Computed values

[r2SCAN] CuRhIrSi (F-43m), point defect Va_{Cu}[0], simulation box of 32 atoms (remark: doubtful: the average over energy may be far from the value at the Fermi level itself, and can even change the other way): near-Fermi-level density of states (DOS, window half-width ≈ 0.4 eV) = 0.438 states/eV per atom
[HSE06] ZnFe4Hf5 (P4/mmm), (110) surface plane, t_film = 6.6 Å: magnetization M = 0.31 μ_B/atom
[HISS] Mn5Si3-type Zr5Si3: near-Fermi-level density of states (DOS, window half-width ≈ 0.4 eV) = 0.352 states/eV per atom
[PET-MAD-S 1.6 (machine-learned potential)] Ca7Sn2GeN2 (Cmmm), neutral Ca vacancy (site 2 of 4), 24-atom cell, from the pure elements: formation energy = 2.75 eV
[r2SCAN] IrLaSiP (P4/nmm): near-Fermi-level density of states (DOS, window half-width ≈ 0.4 eV) = 0.316 states/eV per atom
[r²SCAN+SOC] Hf3C2 (R-3m) (remark: doubtful: it includes the strain energy of another functional's geometry): E_form = -0.94 eV per atom
[PET-OMat-S (machine-learned potential)] Ni2Pd5 (I4/mmm), point defect Al_{Ni}, 1 out of 10: substitution energy = -2.05 eV
[AM05] SnSTe (R3m), point defect Hf_{Sn} (3-fold site), 1 out of 8 (remark: doubtful: it includes the strain energy of another functional's geometry): substitution energy = -2.47 eV
[HSE06] Mo2CaO4 (Imma), point defect Cr_{Mo}, 1 out of 8: calculated maximum gap around the Fermi energy = 2.211 eV, calculated highest occupied to lowest unoccupied eigenvalue gap = 2.211 eV, total spin magnetic moment of the cell = 0.000 μ_B, maximum local spin moment = 2.588 μ_B
[HISS] Mo13W2 (P-1), (110) surface plane, t_film = 8.4 Å (remark: doubtful: a label or description may not fit the structure that was computed): vacuum work function = 3.57 eV
[PBEsol+DMFT] PbNi10SiAs2 (I4/mmm): largest paramagnetic-state d-shell local moment at long times = 0.073 μ_B, largest instantaneous d-shell magnetic moment = 0.991 μ_B, effective mass enhancement = 1.401
[LDA] ScSeCl (Pmmn), sheet, 3 layers: ionisation energy = 6.07 eV
[HSE06] Cu2TaTi3 (P4/mmm) (remark: doubtful: this method may have relaxed the cell to another structure than the given one): average volume per atom = 15.6 A^3/atom
[r²SCAN+rVV10] ScTaCo2Bi2 (Pmn21): E_form = -0.25 eV per atom
[rev-vdW-DF2] WSTe (P63mc), sheet, 4 layers (remark: doubtful): vacuum work function = 3.29 eV
[r2SCAN] BaMg2PtAu (I4mm), neutral Pt-on-Au antisite, 25-atom cell: average outward displacement of the defect's nearest neighbors = -0.068 Å, largest displacement of a host atom = 0.071 Å
[HSE06] Bi2PtRbCs (Cmcm): calculated energy band gap = 0.95 eV
[TASK] PdYAs (P63mc), (11-20) surface plane, t_film = 8.6 Å: ionisation energy = 3.48 eV
[r2SCAN] AlAg (I4mm): near-Fermi-level density of states (DOS, window half-width ≈ 0.4 eV) = 0.344 states/eV per atom
[WC] AgCrTe2 (R-3m): magnetization M = 0.75 μ_B/atom
[HSE06+D3(BJ)] Mo2S3Te (P2/m), point defect S_{i}[0], simulation box of 24 atoms (remark: doubtful: the cell, or its vacuum, may be too small for this result): calculated maximum gap around the Fermi energy = 0.419 eV, calculated highest occupied to lowest unoccupied eigenvalue gap = 0.419 eV
[r2SCAN] Ca5InSi2 (Fmmm), neutral In vacancy, 32-atom cell: near-Fermi-level density of states (DOS, window half-width ≈ 0.4 eV) = 0.507 states/eV per atom
[r2SCAN] LaIr2SnSb (P4/nmm), (100) surface, 6.6 Å film: vacuum work function = 3.96 eV
[r2SCAN] NiMg2O4 (Imma), point defect Au_{Ni}, 1 out of 8 (remark: doubtful): substitution energy = 2.77 eV
[PBEsol] BiCd2SbO6 (R3): average volume per atom = 13.6 A^3/atom
[PBEsol] WTa3Se8, point defect Va_{Se}[0] (site 3 of 4) in a sheet, simulation box of 36 atoms (remark: doubtful: a label or description may not fit the structure that was computed): vacuum work function = 5.41 eV
[r2SCAN] CdCu2SiS3Se (Cm), (010) surface plane, t_film = 15.5 Å: ionisation energy = 5.68 eV
[r2SCAN] Ta4Nb3N7 (P-6m2), O substituting for N (site 3 of 4), 14.3% O: a = 2.935 Å, lattice parameter c = 20.46 Å, mean dopant–neighbour distance over the 6 closest atoms = 2.321 Å, change in cell volume per atom = 0.819 %
[r2SCAN] AgTi2 (I4/mmm), point defect W_{Ag}, 1 out of 9: near-Fermi-level density of states (DOS, window half-width ≈ 0.4 eV) = 0.644 states/eV per atom
[PBEsol+DMFT] PtVS2Se2 (C2/m): largest paramagnetic-state d-shell local moment at long times = 0.825 μ_B, largest instantaneous d-shell magnetic moment = 1.959 μ_B, effective mass enhancement = 1.727
[MEAM (force field)] Ni8Pt (I4/mmm): average volume per atom = 11.4 A^3/atom
[HSE06] Cu9Ag (P4/mmm), (101) surface plane, t_film = 10.2 Å: vacuum work function = 4.26 eV